At the AMSET without the carriers' screening of phonons (r²SCAN's bands fitted to HSE06's, with spin-orbit coupling) level, BiRhTe in P2$_1$3 (temperature: 600, bands: hse06, carriers: electrons, doping: 19) shows a share of polar phonons in the pure crystal's scattering of electrons at 600 K of 91 %, a rate at which polar phonons scatter electrons in the pure crystal at 600 K of 25.1 per ps and a Seebeck coefficient with 10¹⁹ electrons per cm³ at 600 K by AMSET of -68 μV/K.

According to AMSET without the carriers' screening of phonons (r²SCAN's bands fitted to HSE06's, with spin-orbit coupling), PdS$_2$ in C2/c (temperature: 600, bands: hse06, carriers: electrons, doping: 19) has a share of polar phonons in the pure crystal's scattering of electrons at 600 K of 83 %, a rate at which polar phonons scatter electrons in the pure crystal at 600 K of 9.7 per ps and a Seebeck coefficient with 10¹⁹ electrons per cm³ at 600 K by AMSET of -351 μV/K.